Compound	Symmetry	Case	Method	Remark	Specific surface energy [J/m2]
Co3PtNi2	C2/m	(110) surface, 9.7 Å thick film	N12	doubtful: it includes the strain energy of another functional's geometry	2.56
Pd3Se	Cmcm	(100) surface, 11.5 Å thick film	PET-OMat-S (machine-learned potential)	-	1.16